Task: estimate the r2SCAN result for a Zn atom (bonded to 5 O; to 4 O without the defect; 3.74 Å from the defect) at an O vacancy holding one H (charge +1; as H on metal; the missing O was bonded to 1 Ga and 3 Zn; nearest metals Ga at 1.7 Å, Zn at 2.0 Å, Zn at 2.1 Å, Zn at 2.6 Å and Zn at 3.4 Å) in amorphous 1:3:6 indium-gallium-zinc oxide (remark: not checked against measurements; a learned potential made the glass; without the cell's charged background, about 0.2 eV higher per unit of positive charge; with the core hole its sign may differ).
Answer: Zn 1s XPS binding energy shift (initial-state approximation) referenced to the mean of all Zn sites in the defect-free film -0.07 eV and initial-state Zn 1s core-level binding energy shift relative to the same atom in the defect-free structure 0.01 eV

Task: estimate the r2SCAN result for a Zn atom (neighbours O at 1.90, 1.93 and 2.01 Å; H at 1.82 Å; nearest metal Zn at 2.85 Å; 1.82 Å from the defect) at an O vacancy holding one H (charge +1; as H on metal; the missing O was bonded to 2 In and 2 Zn; nearest metals Zn at 2.0 Å, In at 2.2 Å, Zn at 2.3 Å, In at 2.4 Å and In at 2.8 Å) in a-InZnO (In:Zn = 1:5) (remark: not checked against measurements; a learned potential made the glass; without the cell's charged background, about 0.2 eV higher per unit of positive charge; with the core hole its sign may differ).
Answer: Zn 1s XPS binding energy shift (initial-state approximation) referenced to the mean of all Zn sites in the defect-free film 0.27 eV and initial-state Zn 1s core-level binding energy shift relative to the same atom in the defect-free structure 0.73 eV

Q: What does r2SCAN give for a Zn atom (bonded to 5 O; to 4 O without the defect; 2.69 Å from the defect) at interstitial H (charge -1; as a hydroxyl; nearest metals Zn at 2.3 Å, Zn at 2.4 Å, Zn at 2.6 Å, Zn at 2.7 Å and Ga at 3.0 Å) in a-GaZnO (Ga:Zn = 1:2) (remark: not checked against measurements; a learned potential made the glass; metals trap two of the electrons, and in HSE06 such forms are almost never as stable as charge +1; includes a lasting rearrangement of the glass; without the cell's charged background, about 0.2 eV higher per unit of positive charge; with the core hole its sign may differ)?
A: The Zn 1s XPS binding energy shift (initial-state approximation) referenced to the mean of all Zn sites in the defect-free film is -0.07 eV and the initial-state Zn 1s core-level binding energy shift relative to the same atom in the defect-free structure is 0.35 eV.